{"compound": "NaZnP", "space_group": "P4/nmm", "method": "HSE06", "computed energy gap [eV]": 1.78}
{"compound": "BAs with 40% BP, doped with 10^18.85 cm⁻³ Be, grown at 900 °C with anion share 0.5 and 10^−1 bar of hydrogen, annealed at 700 °C", "method": "VASP (PBEsol with hybrid band edges)", "remark": "in holes, at the solubility limit", "base-10 logarithm of the doping limit per cm³": 18.78}
{"compound": "BaIrBe2", "space_group": "R-3m", "system": "(0001) surface", "method": "r²SCAN", "surface energy [J m⁻²]": 0.60}
{"compound": "CsThNi4Ge4", "space_group": "P4/mmm", "method": "r2SCAN+rVV10", "ρ [g/cm3]": 7.42, "energy relative to the most stable decomposition products [meV atom⁻¹]": 146, "E_coh per atom [eV atom⁻¹]": 4.69, "Fermi-level density of states [per eV per atom]": 0.75}
{"compound": "YScAu2", "space_group": "Fm-3m", "system": "compare: mixture", "method": "BEEF-vdW", "energy of formation ΔEf at the BEEF-vdW level [eV atom⁻¹]": -0.779, "BEEF-vdW ensemble standard deviation of the formation energy [eV atom⁻¹]": 0.157, "ensemble error estimate for the energy with respect to the mixture of competing phases [meV atom⁻¹]": 17, "fraction of the ensemble in which it is lower in energy than the mixture of competing phases [%]": 7}
{"compound": "ZnTe:P ([P] = 10^17.65 cm⁻³, growth temperature 450 °C, anion share 0.31)", "method": "HSE (33% exact exchange) with Kumagai-Oba correction", "EA − EV [eV]": 0.0447}
{"compound": "Ac3PtGe2", "space_group": "Pnma", "method": "r²SCAN", "mean atomic volume [A^3/atom]": 30.2}
{"compound": "CH3|Ge2|Cl at +1.2% strain with 6×10¹² holes per cm²", "method": "Quantum ESPRESSO (PBE, charged gate)", "electric-field-induced band gap shift [meV]": -19}
{"compound": "LaPt", "space_group": "Cmcm", "method": "r²SCAN", "formation energy [eV atom⁻¹]": -1.27, "expt.": "formation enthalpy = -199 kJ/mol, or -1.03 eV/atom (298 K, high temperature calorimetry)"}
{"compound": "CaBeSi", "space_group": "P63/mmc", "method": "r²SCAN", "net spin moment [Bohr magnetons per atom]": 0.00}
{"compound": "Pb5O4I2", "space_group": "C2/m", "system": "(001) surface", "method": "r2SCAN+rVV10", "surface energy [J m⁻²]": 0.23}
{"compound": "Cd3BeTe4", "space_group": "I-42m", "method": "r²SCAN", "formation energy [eV atom⁻¹]": -0.52}
{"compound": "Mg2ZrNi2", "space_group": "I4/mmm", "method": "r²SCAN", "computed energy gap [eV]": 0.00}
{"compound": "TmScPt", "space_group": "Pnma", "method": "r²SCAN", "mean atomic volume [A^3/atom]": 21.8}
{"compound": "14 um 3C-C with 2E15/cm3 doping", "method": "Quantum ESPRESSO (PBE)", "remark": "an upper limit", "log10 of the tunneling current density at breakdown [A/cm²]": -20}
{"compound": "KPt2Si", "space_group": "P-3m1", "system": "(0001) surface", "method": "r²SCAN", "surface energy [J m⁻²]": 0.37}
{"compound": "Cs2YbI2Br2", "space_group": "I4/mmm", "system": "(110) surface", "method": "r2SCAN+rVV10", "remark": "may be polar", "surface energy [J m⁻²]": 0.46}
{"compound": "Sr2ClF3", "space_group": "P-3m1", "method": "r²SCAN", "net spin moment [Bohr magnetons per atom]": 0.00}
{"compound": "Be(OH)2", "space_group": "Cmc21", "method": "r2SCAN+rVV10", "formation energy [eV atom⁻¹]": -1.79, "expt.": "Be(OH)2 (P212121): formation enthalpy = -902.5 kJ/mol (298 K)"}
{"compound": "Li2IrGa", "space_group": "F-43m", "system": "(110) surface", "method": "GGA-PBE", "surface energy [J m⁻²]": 1.07}
{"compound": "Si: the Si(001) surface with 1 B, 2 Cl and 1 H added, structure a29cde", "method": "Our DFT code (PBEsol)", "energy relative to the initial configuration [eV]": -0.91}
{"compound": "BaAl2", "space_group": "P6/mmm", "method": "GGA-PBE", "formation energy [eV atom⁻¹]": -0.20}
{"compound": "HfSiAs", "space_group": "P4/nmm", "method": "GGA-PBEsol", "net spin moment [Bohr magnetons per atom]": 0.00}
{"compound": "Si(110) substrate coated successively with 3-plane AlP, P and Pt", "method": "Our DFT code (LDA)", "Schottky barrier to the conduction band [eV]": 1.01, "log10 of the mid-gap state density [per eV and cm²]": 13.31, "interface separation work (W_sep) [J m⁻²]": 2.08}